DFT results

Calculations on the gas-phase dissociative ionization e⁻ + B(vinyl)2 → B(vinyl) + C2H3⁺ + 2 e⁻ with B2GP-PLYP-D3(BJ)//ωB97X-D3(BJ) (remark: not checked against measurements; spin-contaminated) yield a thermodynamic threshold (T = 0 K) of 12.65 eV.